Simulation summary

crystal	symmetry	theory	result
La2SnTe	Cmcm	DFT-r2SCAN	bulk modulus K 56 GPa
(11-20) Ti2Sn surface	P6_3/mmc	RPBE	hydrogen adsorption energy calculated with the RPBE functional -1.07 eV